Calculated properties

Crystal  System  Theory  Theoretical band gap [eV]
Hf6CuTe2  (10-10) film, about 13 Å thick (on the ordered crystal's own axes), with Sn for the outermost Hf  DFT-HSE06  0.00